First-principles data

Compound & Symmetry & Functional & avg. Bader charge (Tl) [e] & avg. Bader charge (Ni) [e] & avg. Bader charge (Mn) [e] & avg. Bader charge (O) [e] \\
\hline
Tl2NiMn2O6 & R-3 & r2SCAN+U+rVV10 & 0.73 & 1.25 & 1.99 & -1.12 \\